reaction Hf(cyclo[CCHCHCHCH])Cp(NH)Cl* → Hf(cyclo[CCHCHCHCH])Cp(NH)* + Cl* on Hf/N-terminated HfN(100) by optB88-vdW//rev-vdW-DF2 (remark: the same calculation in rev-vdW-DF2 missed its lab check) -> activation barrier from the adsorbed reactant 0.96 eV
perovskite BaZrO3 with 1 Zr replaced by Ge in a supercell of 8 formula units, stress-free, space group Pm-3m by DD-PBE0 on r2SCAN+rVV10 geometries (remark: not checked against measurements; its symmetry isn't settled) -> calculated band gap 5.16 eV
the gas-phase ligand exchange SiH2I2 + SiCl4 → SiHClI2 + SiHCl3 by transition-state theory with Eckart tunneling on ωB97M-V//ωB97X-D3(BJ) (remark: not checked against measurements) -> log10 of the rate constant in cm³ molecule⁻¹ s⁻¹ (100 °C, high-pressure limit) -40.9, log10 of the rate constant in cm³ molecule⁻¹ s⁻¹ (200 °C, high-pressure limit) -35.5, log10 of the rate constant in cm³ molecule⁻¹ s⁻¹ (300 °C, high-pressure limit) -32.0, log10 of the rate constant in cm³ molecule⁻¹ s⁻¹ (400 °C, high-pressure limit) -29.5
amorphous oxide with a metal composition of In:Ga:Zn = 1:2:1, Ga atom (bonded to 6 O; to 5 O without the defect; 3.85 Å from the defect) at interstitial H (charge -1; as H on metal; nearest metals Ga at 1.6 Å, Zn at 2.1 Å, In at 2.8 Å, Zn at 3.0 Å and Zn at 3.2 Å) by HSE06 on r2SCAN geometries (remark: such values missed their lab check; a learned potential made the glass; usually not the lowest form at this charge) -> quadrupole coupling C_Q of ⁷¹Ga -12.5 MHz
•N≡Si2Ga dangling bond with the N replaced by O, near the interface of Si3N4 on polar-face GaN, 1.4 Å into the amorphous Si3N4 from interface 1, the Ga face, (0001), of GaN against Si3N4 by TASK (remark: one site in one model; shallow levels aren't counted; the defect moves or rebonds away from this site; the carrier is trapped on other atoms nearby) -> stable charge with the Fermi level at the VBM of GaN 1 e, stable charge with the Fermi level at the CBM of GaN 0.00 e
bare monoclinic HfO2(001), etch step CF3I(g) → CF3 (on 1 O) + I (on 2 Hf), with the surface's O-Hf and Hf-O formed, and O-Hf and Hf-O parted (CF3I breaking its C-I bond), 1.06 nm² cell by ωB97M-V//r2SCAN+rVV10 (remark: not checked against measurements; the surface is metastable, as it has a lower form) -> adsorption energy before reaction (negative if bound) -0.75 eV, reaction energy (from the separated reactants to the product) -3.31 eV
Co at the coherent Cu(111)–2 ML h-BN interface, one solute atom per 0.66 nm², matched at 1:1 surface cells, rotated by 0°, BN strained by 0.7% and 0.7% by RPBE+D4 (remark: the same calculation in r2SCAN missed its lab check; an idealized interface, with no sites tried inside the BN; its dispersion energy is unsure; its electronic state is unsure; includes a transfer of charge that parted faces wouldn't have) -> Rice-Wang change in the work of separation per solute atom (negative if embrittling) (solute on the BN fracture surface) 3.76 eV
gaseous ScEt2(OH), name: diethyl(hydroxo)scandium by CCSD(T)//ωB97X-D3(BJ) (remark: not checked against measurements) -> vertical ionization energy 8.04 eV, adiabatic ionization energy 7.35 eV, adiabatic electron affinity (the anion is rearranged) 0.40 eV, anion vertical detachment energy (the anion is rearranged) 0.82 eV